Computed values

According to r2SCAN, YCuTe2 (space group P2/m) (remark: without LO-TO splitting) has a maximum zone-center phonon frequency (no LO-TO splitting) of 182 cm⁻¹.
According to PBEsol, CsO₄I (space group F-43m) (remark: without LO-TO splitting) has a maximum zone-center phonon frequency (no LO-TO splitting) of 824 cm⁻¹.
At the PET-OMat-S (machine-learned potential) level, Sr₂MgAu (space group Amm2) (remark: without LO-TO splitting) shows a maximum zone-center phonon frequency (no LO-TO splitting) of 202 cm⁻¹.
According to HSE06, Nb5Ag (space group P4/mmm) (remark: without LO-TO splitting) has a maximum zone-center phonon frequency (no LO-TO splitting) of 229 cm⁻¹.
According to HSE06, Hf₂RuAl₃ (space group R-3m) (remark: without LO-TO splitting) has a maximum zone-center phonon frequency (no LO-TO splitting) of 476 cm⁻¹.
At the r2SCAN level, ordered SbP₀.₅As₁.₅Ga (space group Pmm2) (remark: without LO-TO splitting) shows a maximum zone-center phonon frequency (no LO-TO splitting) of 297 cm⁻¹.
According to PET-OMAD-S (machine-learned potential), Zr₂PtPdGe₂ (space group P-6m2) (remark: without LO-TO splitting) has a maximum zone-center phonon frequency (no LO-TO splitting) of 238 cm⁻¹.
At the rVV10 level, SiSSe (space group Ima2) (under an applied pressure of 8 GPa) (remark: without LO-TO splitting) shows a maximum zone-center phonon frequency (no LO-TO splitting) of 578 cm⁻¹.
At the PBEsol level, ordered Ga₀.₇₅Al₀.₂₅As₀.₅Sb₀.₅ (space group P3m1) ((11-20) biaxial strain, ε = -2%) (remark: without LO-TO splitting) shows a maximum zone-center phonon frequency (no LO-TO splitting) of 357 cm⁻¹.
At the PBEsol level, Ba₂La₄SO₇ (space group R3m) (+4.5% biaxial (0001) strain at constant perpendicular cell length) (remark: without LO-TO splitting) shows a maximum zone-center phonon frequency (no LO-TO splitting) of 413 cm⁻¹.
At the r2SCAN level, RhAg₄ (space group I4/m) (ε_[001] = -2.4%, uniaxial) (remark: without LO-TO splitting) shows a maximum zone-center phonon frequency (no LO-TO splitting) of 170 cm⁻¹.
At the rVV10 level, HfTiSe2Te2 (space group P-3m1) (+1.5% uniaxial strain along [11-20], other dimensions held) (remark: without LO-TO splitting) shows a maximum zone-center phonon frequency (no LO-TO splitting) of 246 cm⁻¹.